Calculated properties

| Formula | Case | Functional | Remark | Adsorption energy difference from the bare surface (positive if weaker) [eV] |
|---|---|---|---|---|
| MoO2Cl2 on B/Mo(321) at an B precoverage of 16.2 atoms/nm² | supercell area of 1.11 nm² | optB88-vdW//rev-vdW-DF2 | the same calculation in rev-vdW-DF2 missed its lab check on clean surfaces; it may split as it lands; an adsorbed state may be short-lived; the search may have missed a lower arrangement of the layer | 2.64 |